First-principles data

* low-density a-InGaZnO4 (ρ = 5.24 g/cm³), O atom (of a hydroxyl; neighbours Zn at 2.01 Å (which has 4 O), Zn at 2.06 Å (5 O), In at 2.45 Å (6 O); H at 0.975 Å; 0.98 Å from the defect) at interstitial H (charge -1; as a hydroxyl; nearest metals Ga at 2.4 Å, Zn at 2.5 Å, Zn at 2.5 Å, In at 2.6 Å and In at 3.1 Å): LAK on r2SCAN geometries (remark: such values missed their lab check; a learned potential made the glass; metals trap two of the electrons, and in HSE06 such forms are almost never as stable as charge +1; includes a lasting rearrangement of the glass) ¹⁷O quadrupolar coupling constant C_Q -6.32 MHz, EFG tensor asymmetry 0.04